DFT results

Formula & System & Theory & Remark & Mean distance from O to 2 Ga neighbours (for the defect's O) [Å] & Net spin moment [μB] \\
\hline
zincblende gallium(III) arsenide & O(As)–As(Ga) center, defect charge -1, Cs point symmetry & DFT-r2SCAN & may depend on the cell's size and k-points & 1.872 & 0 \\